{"compound": "Sc3Cu4", "space_group": "I4/mmm", "system": "+1.6% biaxial strain in the (001) plane", "method": "HISS", "density of states within about 0.2 eV of the Fermi level [states/eV per atom]": 0.344, "spin polarisation near the Fermi level [%]": 13.89, "largest spin moment on one atom [μB]": 0.290}
{"compound": "V5Mo3", "space_group": "P4/mmm", "method": "DFT (LDA)", "density of states within about 0.2 eV of the Fermi level [states/eV per atom]": 1.046}
{"compound": "HfPdP", "space_group": "P-62m", "system": "on the lattice of HfPdAs", "method": "DFT (LDA)", "density of states within about 0.2 eV of the Fermi level [states/eV per atom]": 0.565}
{"compound": "TiIr", "space_group": "P4/mmm", "method": "DFT (LDA)", "density of states within about 0.2 eV of the Fermi level [states/eV per atom]": 1.018, "mean Fermi velocity [10⁵ m/s]": 4.197}
{"compound": "Ga5As2Sb3", "space_group": "R3m", "system": "-0.75% biaxial strain in the (0001) plane", "method": "r2SCAN+D3(BJ)", "density of states within about 0.2 eV of the Fermi level [states/eV per atom]": 0.021}
{"compound": "PdAu2F5", "space_group": "C2/m", "system": "+1% uniaxial strain along [100]", "method": "DFT (LDA)", "remark": "doubtful", "density of states within about 0.2 eV of the Fermi level [states/eV per atom]": 0.341}
{"compound": "Lu3C2", "space_group": "P-3m1", "system": "on the lattice of Sc3C2", "method": "WC", "density of states within about 0.2 eV of the Fermi level [states/eV per atom]": 0.732}
{"compound": "Nb2MoRu4Ag", "space_group": "P4/mmm", "system": "-1% biaxial strain in the (001) plane", "method": "DFT (r2SCAN)", "density of states within about 0.2 eV of the Fermi level [states/eV per atom]": 0.799, "energy relative to the unstrained cell [meV/atom]": 1.209, "mean in-plane stress, positive in tension [GPa]": -0.655}
{"compound": "V3Se4Te2", "space_group": "P-6m2", "method": "HSE06+D3(BJ)", "density of states within about 0.2 eV of the Fermi level [states/eV per atom]": 0.096, "spin polarisation near the Fermi level [%]": -33.77, "largest spin moment on one atom [μB]": 1.441}
{"compound": "Sr2RhZnN", "space_group": "P4/mmm", "method": "HSEsol", "density of states within about 0.2 eV of the Fermi level [states/eV per atom]": 0.252}
{"compound": "La2Ir3CuGa4", "space_group": "P-4m2", "system": "+1% biaxial strain in the (110) plane", "method": "DFT (PBEsol)", "density of states within about 0.2 eV of the Fermi level [states/eV per atom]": 0.707, "energy relative to the unstrained cell [meV/atom]": 0.923, "mean in-plane stress, positive in tension [GPa]": 0.820}
{"compound": "Ti2Ir3CuSi4", "space_group": "P-4m2", "method": "DFT (r2SCAN)", "density of states within about 0.2 eV of the Fermi level [states/eV per atom]": 0.617, "shear modulus (Hill average) [GPa]": 45.66, "Young's modulus (Hill average) [GPa]": 126.6, "elastic constant C11 [GPa]": 204.3, "elastic constant C12 [GPa]": 171.7, "elastic constant C13 [GPa]": 156.5}
{"compound": "Hf2TiNiSi4", "space_group": "Pmm2", "method": "DFT (r2SCAN)", "density of states within about 0.2 eV of the Fermi level [states/eV per atom]": 0.417}
{"compound": "TiScBr6", "space_group": "R-3", "method": "DFT (PBEsol)", "density of states within about 0.2 eV of the Fermi level [states/eV per atom]": 0.693, "spin polarisation near the Fermi level [%]": 99.97, "shear modulus (Hill average) [GPa]": 21.17, "Young's modulus (Hill average) [GPa]": 49.88, "elastic constant C11 [GPa]": 47.68, "elastic constant C12 [GPa]": 4.92}
{"compound": "Lu4AsTe3", "space_group": "Cmmm", "method": "r2SCAN+D3(BJ)", "density of states within about 0.2 eV of the Fermi level [states/eV per atom]": 0.380}
{"compound": "Sr2TiRuO6", "space_group": "Fm-3m", "method": "WC", "remark": "doubtful: the run may have ended in a false, metastable or unconverged electronic or spin state", "density of states within about 0.2 eV of the Fermi level [states/eV per atom]": 0.532, "largest spin moment on one atom [μB]": 0.001}